Q: What does RPBE on rescaled PBEsol geometries give for a free-standing (110) slab, 0.8 nm thick, of CoAl [Pm-3m] (4 atomic layers, with 8.9 Cl atoms/nm² adsorbed in an ordered layer on the top face, 300 K, current along [001]) (remark: not checked against measurements; the adsorbed atoms are so close that they probably repel and overlap)?
A: The ballistic conductance per unit width at E − EF = -0.2 eV is 11.3 G₀/nm, the ballistic conductance per unit width at E − EF = -0.1 eV is 9.74 G₀/nm, the ballistic conductance per unit width at E − EF = +0.1 eV is 7.29 G₀/nm and the ballistic conductance per unit width at E − EF = +0.2 eV is 6.47 G₀/nm.

Task: estimate the RPBE on rescaled r²SCAN geometries result for a free-standing (100) slab, 0.72 nm thick, of NiSi₂ [Fm-3m] (5 atomic layers, both faces Si-terminated, 300 K, current along [001]) (remark: not checked against measurements).
Answer: ballistic conductance per unit width at E − EF = -0.2 eV 9.57 G₀/nm, ballistic conductance per unit width at E − EF = -0.1 eV 9.94 G₀/nm, ballistic conductance per unit width at E − EF = +0.1 eV 9.58 G₀/nm and ballistic conductance per unit width at E − EF = +0.2 eV 9.67 G₀/nm

Q: What does PBEsol on rescaled r²SCAN geometries give for a free-standing 0.78 nm thick (111) film of RuAl [Pm-3m] (9 atomic layers, both faces Al-terminated, 300 K, current along [1-21]) (remark: not checked against measurements)?
A: The ballistic conductance per unit width at E − EF = -0.2 eV is 7.51 G₀/nm, the ballistic conductance per unit width at E − EF = -0.1 eV is 6.42 G₀/nm, the ballistic conductance per unit width at E − EF = +0.1 eV is 5.44 G₀/nm and the ballistic conductance per unit width at E − EF = +0.2 eV is 6.45 G₀/nm.

Task: estimate the RPBE on rescaled r²SCAN geometries result for a free-standing (111) slab, 3.99 nm thick, of CoSi₂ [Fm-3m] (39 atomic layers, both faces Si-terminated and cut 0.77 Å above the next Co layer, 300 K, current along [10-1]) (remark: not checked against measurements).
Answer: ballistic conductance per unit width at E − EF = -0.2 eV 41.4 G₀/nm, ballistic conductance per unit width at E − EF = -0.1 eV 39.2 G₀/nm, ballistic conductance per unit width at E − EF = +0.1 eV 36.2 G₀/nm and ballistic conductance per unit width at E − EF = +0.2 eV 33.5 G₀/nm

Q: What does PBEsol + non-self-consistent spin-orbit coupling on rescaled r²SCAN geometries give for a free-standing (100) slab, 0.41 nm thick, of Ag [Fm-3m] (2 atomic layers, 300 K, current along [011]) (remark: not checked against measurements)?
A: The ballistic conductance per unit width at E − EF = -0.2 eV is 5.19 G₀/nm, the ballistic conductance per unit width at E − EF = -0.1 eV is 5.31 G₀/nm, the ballistic conductance per unit width at E − EF = +0.1 eV is 5.52 G₀/nm and the ballistic conductance per unit width at E − EF = +0.2 eV is 5.63 G₀/nm.

Q: What does PBEsol + non-self-consistent spin-orbit coupling on rescaled r²SCAN geometries give for a free-standing (100) slab, 2.41 nm thick, of CoSi [P2₁3] (44 atomic layers, both faces Co/Si-terminated and cut 0.87 Å above the next Co/Si layer, 300 K, current along the less conductive in-plane <100> axis) (remark: not checked against measurements; functionals differ widely on its moments)?
A: The ballistic conductance per unit width at E − EF = -0.2 eV is 7.64 G₀/nm, the ballistic conductance per unit width at E − EF = -0.1 eV is 5.26 G₀/nm, the ballistic conductance per unit width at E − EF = +0.1 eV is 5.84 G₀/nm and the ballistic conductance per unit width at E − EF = +0.2 eV is 5.16 G₀/nm.

Task: estimate the r2SCAN result for a free-standing (001) slab, 1.18 nm thick, of NbAs [I4₁md] (8 atomic layers, unlike faces with the top one Nb-terminated, with 8.3 O atoms/nm² adsorbed in an ordered layer on the top face, 300 K, current along the less conductive in-plane <100> axis) (remark: not checked against measurements).
Answer: ballistic conductance per unit width at E − EF = -0.2 eV 6.18 G₀/nm, ballistic conductance per unit width at E − EF = -0.1 eV 5.16 G₀/nm, ballistic conductance per unit width at E − EF = +0.1 eV 3.89 G₀/nm and ballistic conductance per unit width at E − EF = +0.2 eV 3.77 G₀/nm

Q: What does r2SCAN give for a free-standing (100) slab, 3.1 nm thick, of Au [Fm-3m] (15 atomic layers, 300 K, current along [001]) (remark: not checked against measurements)?
A: The G_ball/W is 33.2 G₀/nm, the Sharvin conductance per unit cross section GSh/A is 0.831 ×10¹⁵ S/m², the ballistic conductance per unit area normalised by its bulk value is 0.958 and the conductivity normalised by its bulk value at the same constant τ is 0.926.

Q: What does PBEsol + non-self-consistent spin-orbit coupling on rescaled r²SCAN geometries give for a free-standing 0.7 nm thick (110) film of Ta [Im-3m] (3 atomic layers, with 6.5 Cl atoms/nm² adsorbed in an ordered layer on the top face, 300 K, current along [001]) (remark: not checked against measurements)?
A: The G_ball/W is 11.6 G₀/nm, the Sharvin conductance per unit cross section GSh/A is 1.29 ×10¹⁵ S/m², the ballistic conductance per unit area normalised by its bulk value is 0.692, the conductivity normalised by its bulk value at the same constant τ is 0.590 and the ballistic conductance normalized to the clean-film value in the same crystallographic direction is 0.710.

Task: estimate the r2SCAN result for a free-standing (100) slab, 0.72 nm thick, of NiAl [Pm-3m] (5 atomic layers, both faces Al-terminated, with 6.1 N atoms/nm² adsorbed in an ordered layer on the top face, 300 K, current along [010]) (remark: not checked against measurements).
Answer: G_ball/W 6.98 G₀/nm, Sharvin conductance per unit cross section GSh/A 0.757 ×10¹⁵ S/m², ballistic conductance per unit area normalised by its bulk value 0.766 and conductivity normalised by its bulk value at the same constant τ 0.675

Q: What does PBEsol on rescaled r²SCAN geometries give for a free-standing (001) slab, 1.19 nm thick, of PtSi [Pnma] (16 atomic layers, both faces Si-terminated and cut 0.66 Å above the next Pt layer, 300 K, current along [100]) (remark: not checked against measurements)?
A: The ballistic conductance per unit width at E − EF = -0.2 eV is 4.99 G₀/nm, the ballistic conductance per unit width at E − EF = -0.1 eV is 4.48 G₀/nm, the ballistic conductance per unit width at E − EF = +0.1 eV is 4.39 G₀/nm and the ballistic conductance per unit width at E − EF = +0.2 eV is 5.83 G₀/nm.

Task: estimate the r2SCAN result for a free-standing 0.21 nm thick (110) film of RhAl [Pm-3m] (1 atomic layer, 300 K, current along [001]) (remark: not checked against measurements; magnetic here, unlike the bulk, perhaps spuriously).
Answer: G_ball/W 2.81 G₀/nm, Sharvin conductance per unit cross section GSh/A 1.03 ×10¹⁵ S/m², ballistic conductance per unit area normalised by its bulk value 2.20, conductivity normalised by its bulk value at the same constant τ 1.47 and relative contribution of the majority spin channel to the total ballistic conductance 39 %

Task: estimate the RPBE on rescaled r²SCAN geometries result for a free-standing (100) slab, 3.08 nm thick, of Ir [Fm-3m] (16 atomic layers, 300 K, current along [011]) (remark: not checked against measurements).
Answer: G_ball/W 65.7 G₀/nm, Sharvin conductance per unit cross section GSh/A 1.64 ×10¹⁵ S/m², ballistic conductance per unit area normalised by its bulk value 0.821 and conductivity normalised by its bulk value at the same constant τ 0.693

Task: estimate the r2SCAN result for a free-standing (0001) slab, 0.8 nm thick, of MoP [P-6m2] (5 atomic layers, both faces Mo-terminated, 300 K, current along [11-20]) (remark: not checked against measurements; magnetic here, unlike the bulk, perhaps spuriously; functionals differ widely on its moments).
Answer: ballistic conductance per unit width at E − EF = -0.2 eV 9.40 G₀/nm, ballistic conductance per unit width at E − EF = -0.1 eV 8.82 G₀/nm, ballistic conductance per unit width at E − EF = +0.1 eV 6.40 G₀/nm and ballistic conductance per unit width at E − EF = +0.2 eV 7.28 G₀/nm

Task: estimate the PBEsol result for a free-standing 2.26 nm thick (111) film of Pt [Fm-3m] (10 atomic layers, 300 K, current along [10-1]) (remark: not checked against measurements).
Answer: G_ball/W 55.2 G₀/nm, Sharvin conductance per unit cross section GSh/A 1.89 ×10¹⁵ S/m², ballistic conductance per unit area normalised by its bulk value 0.884 and conductivity normalised by its bulk value at the same constant τ 0.697

Q: What does r2SCAN give for a free-standing (001) slab, 1.49 nm thick, of TiSi₂ [Fddd] (with a the shortest axis and c the longest, 7 atomic layers, 300 K, current along [100]) (remark: not checked against measurements)?
A: The G_ball/W is 8.89 G₀/nm, the Sharvin conductance per unit cross section GSh/A is 0.462 ×10¹⁵ S/m², the ballistic conductance per unit area normalised by its bulk value is 0.690 and the conductivity normalised by its bulk value at the same constant τ is 0.483.

Q: What does r2SCAN give for a free-standing 0.57 nm thick (110) film of CuAl2 [I4/mcm] (5 atomic layers, both faces Al-terminated and cut 1.35 Å above the next Al layer, with 4.9 O atoms/nm² adsorbed in an ordered layer on the top face, 300 K, current along [1-1-1]) (remark: not checked against measurements)?
A: The ballistic conductance per unit width at E − EF = -0.2 eV is 1.76 G₀/nm, the ballistic conductance per unit width at E − EF = -0.1 eV is 1.89 G₀/nm, the ballistic conductance per unit width at E − EF = +0.1 eV is 3.57 G₀/nm and the ballistic conductance per unit width at E − EF = +0.2 eV is 4.27 G₀/nm.

Task: estimate the r2SCAN result for a free-standing (0001) slab, 1.01 nm thick, of TaN [P-6m2] (7 atomic layers, both faces Ta-terminated, 300 K, current along [11-20]) (remark: not checked against measurements; magnetic here, unlike the bulk, perhaps spuriously; functionals differ widely on its moments; another spin state competes).
Answer: ballistic conductance per unit width at E − EF = -0.2 eV 9.01 G₀/nm, ballistic conductance per unit width at E − EF = -0.1 eV 7.59 G₀/nm, ballistic conductance per unit width at E − EF = +0.1 eV 5.74 G₀/nm and ballistic conductance per unit width at E − EF = +0.2 eV 5.06 G₀/nm

Task: estimate the RPBE on rescaled r²SCAN geometries result for a free-standing (111) slab, 1.38 nm thick, of Al [Fm-3m] (6 atomic layers, 300 K, current along [1-21]) (remark: not checked against measurements).
Answer: ballistic conductance per unit width at E − EF = -0.2 eV 23.8 G₀/nm, ballistic conductance per unit width at E − EF = -0.1 eV 25.0 G₀/nm, ballistic conductance per unit width at E − EF = +0.1 eV 23.6 G₀/nm and ballistic conductance per unit width at E − EF = +0.2 eV 22.8 G₀/nm

Task: estimate the PBEsol on rescaled r²SCAN geometries result for a free-standing (110) slab, 1.13 nm thick, of MoSi₂ [I4/mmm] (5 atomic layers, with 5.6 N atoms/nm² adsorbed in an ordered layer on the top face, 300 K, current along [1-10]) (remark: not checked against measurements).
Answer: ballistic conductance per unit width at E − EF = -0.2 eV 3.10 G₀/nm, ballistic conductance per unit width at E − EF = -0.1 eV 2.93 G₀/nm, ballistic conductance per unit width at E − EF = +0.1 eV 4.84 G₀/nm and ballistic conductance per unit width at E − EF = +0.2 eV 5.20 G₀/nm

Q: What does RPBE on rescaled r²SCAN geometries give for a free-standing (10-10) slab, 1.19 nm thick, of Os [P6₃/mmc] (10 atomic layers, both faces Os-terminated and cut 0.79 Å above the next layer, 300 K, current along [1-210]) (remark: not checked against measurements; functionals differ widely on its moments)?
A: The G_ball/W is 19.5 G₀/nm, the Sharvin conductance per unit cross section GSh/A is 1.26 ×10¹⁵ S/m², the ballistic conductance per unit area normalised by its bulk value is 1.08, the conductivity normalised by its bulk value at the same constant τ is 0.804 and the relative contribution of the majority spin channel to the total ballistic conductance is 49 %.

Task: estimate the PBEsol on rescaled r²SCAN geometries result for a free-standing 1.14 nm thick (100) film of Rh [Fm-3m] (6 atomic layers, with 6.9 N atoms/nm² adsorbed in an ordered layer on the top face, 300 K, current along [001]) (remark: not checked against measurements).
Answer: ballistic conductance per unit width at E − EF = -0.2 eV 20.6 G₀/nm, ballistic conductance per unit width at E − EF = -0.1 eV 21.0 G₀/nm, ballistic conductance per unit width at E − EF = +0.1 eV 22.4 G₀/nm and ballistic conductance per unit width at E − EF = +0.2 eV 21.7 G₀/nm

Task: estimate the PBEsol on rescaled r²SCAN geometries result for a free-standing (100) slab, 0.95 nm thick, of Mo [Im-3m] (6 atomic layers, 300 K, current along [011]) (remark: not checked against measurements).
Answer: ballistic conductance per unit width at E − EF = -0.2 eV 14.1 G₀/nm, ballistic conductance per unit width at E − EF = -0.1 eV 13.8 G₀/nm, ballistic conductance per unit width at E − EF = +0.1 eV 11.3 G₀/nm and ballistic conductance per unit width at E − EF = +0.2 eV 9.40 G₀/nm

Q: What does PBEsol + non-self-consistent spin-orbit coupling on rescaled r²SCAN geometries give for a free-standing (100) slab, 0.75 nm thick, of IrAl [Pm-3m] (5 atomic layers, both faces Al-terminated, 300 K, current along [010]) (remark: not checked against measurements; run without spin, though it may be magnetic)?
A: The ballistic conductance per unit width at E − EF = -0.2 eV is 4.57 G₀/nm, the ballistic conductance per unit width at E − EF = -0.1 eV is 5.43 G₀/nm, the ballistic conductance per unit width at E − EF = +0.1 eV is 7.50 G₀/nm and the ballistic conductance per unit width at E − EF = +0.2 eV is 8.06 G₀/nm.